Simulation summary

formula	symmetry	functional	hyperbolic bandwidth [eV]	CIE 1976 a,b chroma	L*	colour coordinate a*	CIELAB yellow-blue coordinate b*	plasma energy (minimum over polarisation directions) [eV]
SrHgTl<sub>2</sub>	Cmcm, #63	r²SCAN	0.00	9	87	-3	8	2.60